| formula | space group | theory | remark | E_f [eV atom⁻¹] |
|---|---|---|---|---|
| ReFeCoGe | F-43m | MACE-MPA-0 (machine-learned potential) | - | 0.2 |
| TaMnPd6 | P4/mmm | HSE06 | - | -0.7 |
| Fe8GaP4 | I4/m | r²SCAN | doubtful: it includes the strain energy of another functional's geometry | -0.1 |
| YFeB | P4/nmm | LDA | doubtful | -0.5 |
| MnBGe | P21/m | optPBE-vdW | doubtful: it includes the strain energy of another functional's geometry | 0.0 |
| HfIr5In4 | P4/mmm | r²SCAN | - | -0.4 |
| YCd2Ga2 | I4/mmm | r²SCAN | - | -0.2 |
| BeMgO2 | I-42d | r²SCAN | - | -2.9 |
| IrTi7 | Fm-3m | vdW-DF2 | doubtful: it includes the strain energy of another functional's geometry | -0.1 |
| LuTlSe2 | R-3m | PBEsol | - | -1.3 |
| In3GaSn4 | Cmmm | AM05 | doubtful: it includes the strain energy of another functional's geometry | 0.0 |
| AsS2 | P-3m1 | LDA | - | -0.1 |